Computed values

r²SCAN+rVV10 on rev-vdW-DF2 geometries predicts that an ordered monolayer of the amine C8H19N (R-NH2 → RNH2*, R = octyl) on clean TiN(100) surface (4.48 molecules per square nanometre, with 2 in the computational cell) (remark: not checked against measurements) has an average reaction energy per adsorbate (uncoated surface and gas as reference, negative = favourable) of -1.50 eV and a work function Φ of the uncoated substrate of 2.78 eV.
r2SCAN predicts that an O atom (bonded to 4 In; 2.40 Å from the defect) at interstitial H (charge -1; as H on metal; nearest metals In at 1.9 Å, In at 1.9 Å, In at 2.7 Å, In at 2.7 Å and In at 3.4 Å) in amorphous In2O3 (a-In2O3) (remark: not checked against measurements; a learned potential made the glass; usually not the lowest form at this charge; includes a lasting rearrangement of the glass; without the cell's charged background, about 0.2 eV higher per unit of positive charge; with the core hole its sign may differ) has an O 1s binding energy shift without final-state effects, relative to the O average in the defect-free film of 0.40 eV and an initial-state ΔBE(O 1s) vs. the same atom without the defect of -0.14 eV.
LAK on r²SCAN geometries predicts that an O atom (bonded to 1 In and 2 Ga; 3.37 Å from the defect) at an O vacancy (charge 0; the missing O was bonded to 2 In and 1 Ga; nearest metals Ga at 1.6 Å, In at 1.9 Å, In at 2.4 Å, Ga at 3.0 Å and Ga at 3.4 Å) in amorphous In-Ga oxide (In:Ga = 1:2) (remark: such values missed their lab check; a learned potential made the glass) has a ¹⁷O quadrupole coupling constant (C_Q) of 5.16 MHz.
r²SCAN+rVV10 predicts that a single Cl adatom on monolayer MoS2 (remark: not checked against measurements) has an adatom binding energy relative to the free atom (negative = bound) of -0.847 eV.
r2SCAN gives a Ga atom (neighbours O at 1.89, 1.91, 2.02, 2.03, 2.10 and 2.23 Å; nearest metal Ga at 2.99 Å; 2.65 Å from the defect) at interstitial H (charge +1; as a hydroxyl; nearest metals Ga at 2.5 Å, Ga at 2.6 Å, Ga at 2.6 Å, In at 2.8 Å and In at 2.9 Å) in amorphous indium-gallium oxide (2:1 In:Ga) (remark: such values missed their lab check; a learned potential made the glass) a ⁷¹Ga C_Q of -25.2 MHz and a quadrupole asymmetry parameter η of 0.77.
r²SCAN+rVV10 predicts that the reaction NH3(g) + CH3* → NH2* + CH4(g) (exchange with a surface group; the molecule's H atom bonds to the surface group's C atom, and the rest of the molecule stays on the surface) at a surface Ga atom on otherwise hydrogen-covered GaN (0001) face with a single Si atom incorporated at the closest equivalent outermost-layer site not directly bonded to the reaction center (0.75 ML H coverage, H on an adjacent Ga, 1.05 nm² surface cell) (remark: not checked against measurements) has an adsorption energy of the reactant before it reacts (negative values mean binding) of -1.96 eV, an energy change on going from the separated reactants to the separated products of -0.68 eV, a reaction energy from separated reactants to adsorbed products, before desorption of -0.69 eV and a desorption energy of the gas-phase product of 0.01 eV.
ωB97M-V//ωB97X-D3(BJ) predicts that the gas-phase dissociation Mo(NtBu)2Cl2⁻ → Mo(NtBu)2Cl + Cl⁻ (remark: not checked against measurements) has a 0 K dissociation energy of 2.33 eV.
rev-vdW-DF2 gives the decomposition of adsorbed Al(N(CH3)2)Cl to surface-bound Al(N(CH3)2) and an adsorbed chlorine atom on the Al/Rh-terminated (110) surface of RhAl (remark: this method puts whole depositions too far uphill) a surface reaction energy ΔE, each adsorbate in its own cell of 0.45 eV.
LDA gives the polar Pca2₁ phase of Hf0.5Zr0.5O2 with 6.25 cat.% Yb and compensating vacancies on 1.56% of O sites (mechanically free, single Hf15Zr15Yb2O63 SQS, monodomain, long axis as 1, polarization as 3, sign of P taken from the fluorite reference) (remark: not checked against measurements) a stiffness tensor element c11 of 398 GPa, a stiffness tensor element c22 of 393 GPa, a stiffness tensor element c33 of 383 GPa, a stiffness tensor element c23 of 136 GPa, a stiffness tensor element c13 of 134 GPa and a stiffness tensor element c12 of 167 GPa.
scalar-relativistic CCSD(T) gives an isolated pair of neutral F and Ca atoms (lowest electronic state found, classical scattering by the repulsive part of the potential, by centre-of-mass energy) (remark: not checked against measurements) a MTCS at 100 eV of 2.23 Å², a MTCS at 300 eV of 1.28 Å², a MTCS at 1000 eV of 0.607 Å² and a MTCS at 3000 eV of 0.244 Å².
r²SCAN ΔSCF on r²SCAN+rVV10 geometries gives a C atom (in C2H4O2; bonded to 3 H and C) of reacted acetic acid (inserted into a surface Si-Si bond) on NH2- and H-passivated Si(100)-2×1 (one of each per dimer, NH2 lining one side of the row and H the other) (coverage 0.85 × 10¹⁴ cm⁻²) (remark: other products may be lower) an E_B(C 1s) (adsorbate-free surface E_vac = 0, calibrated to one experimental line) of 289.31 eV.
HSE06 gives O on an outer site of S in free-standing monolayer TiS3 (remark: an unsure charge correction; such values missed their lab check) an ε(0/2−) − E_v of 1.52 eV, an E_c − ε(0/2−) of -0.43 eV and a (0/-2) charge transition level relative to the vacuum level of -4.24 eV.
transition-state theory on r²SCAN+rVV10 predicts that the reaction Ru(EtCp)2 → C14H17Ru* + H* (by C-H scission; Ru(EtCp)2 = bis(ethylcyclopentadienyl)ruthenium) on native oxide of tungsten, modeled as amorphous WO3 with 4.1 OH per nm² (in-plane cell area 1.46 nm², pressure of the gas 10 Pa) (remark: this method missed its lab check on sticking probabilities; a by-product's leaving isn't counted; a higher saddle may lie on the way; an unconfirmed saddle; an upper limit; one patch of a glass that a learned potential made; the product can fall back, so it assumes a further step that takes 1 s; with estimated vibrations) has a log10 of net reaction events per site per second at 150 °C, disregarding competing reactions of -19.0, a log10 of net reaction events per site per second at 250 °C, disregarding competing reactions of -18.1, a log10 of net reaction events per site per second at 350 °C, disregarding competing reactions of -17.5 and a log10 of net reaction events per site per second at 450 °C, disregarding competing reactions of -17.0.
DD-PBE0 + transition-state theory with r²SCAN prefactors predicts that V_O in amorphous In-Zn-O (In:Zn = 1:3 at. ratio) (independent structural model 6 with 153 atoms) (remark: a learned potential made the glass; not checked against measurements; corrected for the glass's own relaxation) has a log10 of the defect diffusion coefficient in cm²/s for charge state +2 at 100 °C of -19.3, a log10 of the defect diffusion coefficient in cm²/s for charge state +2 at 200 °C of -15.1, a log10 of the defect diffusion coefficient in cm²/s for charge state +2 at 300 °C of -12.5 and a log10 of the defect diffusion coefficient in cm²/s for charge state +2 at 400 °C of -10.8.
ωB97M-V//ωB97X-D3(BJ) predicts that e + SiOBr → O + SiBr+ + 2e (dissociative ionization, gas phase) (remark: not checked against measurements) has a thermodynamic energy threshold E_thr at 0 K of 12.67 eV.
r²SCAN+rVV10 gives SiH(NMe2)3 adsorbed on α-cristobalite SiO2(101) with 4.9 single silanols per nm² (non-dissociative adsorption, θ = 0.61 nm⁻²) a Q_Bader(adsorbate), net of 0.11 e and a change in vacuum level on adsorption of -0.54 eV.
r2SCAN predicts that Ti-doped antipolar orthorhombic Pbca ZrO2 with 12.5% of the cation sites occupied by Ti (σ = 0, single SQS configuration, Zr28Ti4O64) (remark: not checked against measurements) has an energy relative to the polar o-phase (Pca2_1) of 0.4 meV per formula unit.
scalar-relativistic CCSD(T) predicts that an isolated system of one neutral vanadium atom and one neutral yttrium atom (ΔE = E_pair − ΣE_atom, lowest electronic state identified) (remark: not checked against measurements; less sure, as one determinant describes the pair poorly) has a V(r = 1.8 Å) of 1.388 eV.
rev-vdW-DF2 with spin-orbit coupling gives a 4-layer stack of MoSe2 in AbA CaC AcA CbC stacking (sites lettered from the bottom, anions in capitals) (remark: not checked against measurements) a Γ-point valence band edge referenced to the upper vacuum level of -5.270 eV, a layer 1 contribution to the VBM (layers counted from the bottom) of 12 %, a layer 2 contribution to the VBM (layers counted from the bottom) of 38 %, a layer 3 contribution to the VBM (layers counted from the bottom) of 38 %, a layer 4 contribution to the VBM (layers counted from the bottom) of 12 % and a conduction band minimum at 0.56 of the way along Γ–K relative to the top vacuum level of -4.343 eV.
LDA predicts that wurtzite-structure Al0.75Sc0.25N with 8.33% of its cation sites occupied by In (σ = 0, single SQS configuration, Al32Sc12In4N48) (remark: the same calculation in r2SCAN+rVV10 missed its lab check) has an ε_∞,⊥ of 5.33 and an extraordinary component of the high-frequency dielectric tensor, E ∥ c of 5.61.
scalar-relativistic PBE0 gives an isolated system of one neutral silicon atom and one neutral platinum atom (lowest-energy state found, zero impact parameter, as a function of c.m. collision energy) (remark: not checked against measurements; lacks spin-orbit coupling, which matters here) a r_min at 1 eV of 1.601 angstrom, a r_min at 3 eV of 1.554 angstrom, a r_min at 10 eV of 1.441 angstrom, a r_min at 30 eV of 1.272 angstrom, a r_min at 100 eV of 1.038 angstrom and a r_min at 300 eV of 0.809 angstrom.
ωB97M-V//ωB97X-D3(BJ) predicts that the process e⁻ + GaH2(OH) → GaH2 + OH⁻ (dissociative attachment, gas phase) (remark: not checked against measurements) has a thermodynamic energy threshold E_thr at 0 K of 2.85 eV.
r2SCAN predicts that the Σ13 (320) twin boundary in B20 CoSi (remark: not checked against measurements) has a bulk W_sep on the GB planes of 4.19 J m-2.
DLPNO-CCSD(T)/CBS//B3LYP-D4 plus ωB97M-V/SMD solvation gives the conversion of Si(OH)(NH2)2(OSiH3) and H2O to Si(OH)2(NH2)2 and SiH3(OH) in an aqueous medium (un-ionized molecules at 1 M in pure water, without explicit solvation) (remark: checked against only a few measurements) a Δ_rG(25 °C) of 8.4 kJ/mol.
binary-encounter-Bethe (BEB) theory on Hartree-Fock orbitals with an ωB97M-V threshold predicts that gaseous GaCl3(NCMe) (name: (acetonitrile)trichlorogallium) (remark: not checked against measurements) has a ⟨σ_ion v⟩ for Maxwellian electrons at kT_e = 2 eV of 3e-16 m³/s, a ⟨σ_ion v⟩ for Maxwellian electrons at kT_e = 3 eV of 2.9e-15 m³/s, a ⟨σ_ion v⟩ for Maxwellian electrons at kT_e = 5 eV of 2.1e-14 m³/s and a ⟨σ_ion v⟩ for Maxwellian electrons at kT_e = 10 eV of 1.2e-13 m³/s.
PBEsol on HSE06 geometries predicts that the vacancy-P pair (V_N–P_Si) in β-silicon nitride (charge +1, spin 1/2, on the N site with 3 Si at a mean 1.74 Å, about C1 symmetry, nucleus: Si with 4 N at 1.73 Å, 5.89 Å from the atom with the most spin) (remark: this charge is never the stable one; the isotropic part lacks core polarization) has an isotropic ²⁹Si hyperfine parameter A_iso of -16.1 MHz and a ²⁹Si dipolar hyperfine coupling T (A∥ = a_iso + 2T) of -1.48 MHz.
r²SCAN+rVV10 gives a neutral In atom on Si's site in H-terminated Si(001)-(2×1) under +3.0% biaxial strain (surface cell area 2.51 nm²) a mean In–host bond length ⟨d⟩ at a site in the outermost atomic layer of 2.66 angstrom, an average bond distance ⟨r⟩ to the surrounding host atoms for In in the second atomic plane of 2.61 angstrom, a mean length of the In atom's bonds to the host (in the third atomic layer (between the dimer rows)) of 2.58 Å, a mean length of the In atom's bonds to the host (in the third atomic layer (under a dimer row)) of 2.57 Å, a mean length of the In atom's bonds to the host (in the fourth atomic layer (between the dimer rows)) of 2.57 Å and a mean length of the In atom's bonds to the host (in the fourth atomic layer (under a dimer row)) of 2.54 Å.
r²SCAN+rVV10 gives dual cation-doped m-Hf0.5Zr0.5O2 (P21/c) with Gd on 3.12% and Sc on 3.12% of cation sites and charge-compensating vacancies on 1.56% of O sites (σ = 0, single SQS configuration, Hf15Zr15GdScO63) a Gd effective coordination number of 6.7, a mean bond length at Gd sites of 2.279 angstrom, a Hf effective coordination number of 6.7, a mean bond length at Hf sites of 2.127 angstrom, a Zr effective coordination number of 6.6 and a mean bond length at Zr sites of 2.138 angstrom.
r²SCAN+rVV10 on rescaled r²SCAN geometries gives interstitial H (H_i) in copper (Fm-3m) (at 1 bar H2, assuming no compound formation) a log10 of the hydrogen solubility (atoms per host atom) at 100 °C of -8.6, a log10 of the hydrogen solubility (atoms per host atom) at 400 °C of -6.2 and a log10 of the hydrogen solubility (atoms per host atom) at 800 °C of -5.1.
PBE0-D3(BJ)//ωB97X-D3(BJ) gives the gas-phase ion-pair formation e⁻ + AsH2Br → AsH2⁺ + Br⁻ + e⁻ (remark: not checked against measurements) a thermodynamic energy threshold E_thr at 0 K of 8.87 eV.
LDA gives the polar Pca2₁ phase of Hf0.5Zr0.5O2 with 6.25 cat.% Sc and compensating vacancies on 1.56% of O sites (in-plane cell vectors of the polar phase's (111) plane scaled by +2% biaxial strain, own orientation of lowest energy, one special quasi-random Hf15Zr15Sc2O63 cell) (remark: not checked against measurements) a relative energy with respect to the ferroelectric Pca2_1 film of 0.0 meV per formula unit.
rev-vdW-DF2//r²SCAN+rVV10 predicts that the etch step F2(g) → F (on a further Ge and a further Si) + F (on the site's own Si), with the surface's Ge-Si parted (the first reaction of F2 near the Si-Ge dimer bond of (*Ge)2(*GeF)SiF) on Si0.5Ge0.5(100)-(2×1), with one F on each dimer atom (at a site where one Ge atom starts bonded to F at 1.74, Si at 2.40, Si at 2.41, Si at 2.46 Å, 1.22 nm² cell) (remark: r2SCAN+rVV10 missed its lab check on barriers; another bond may react more easily; one random arrangement of the alloy; the saddle may be that of another motion) has a barrier height measured from the adsorbed state of 0.04 eV, an energy of the TS referenced to the separated reactants of -0.09 eV, a reverse activation energy of 6.59 eV and an overall energy barrier (largest energy rise from any state to any later state) of 0.04 eV.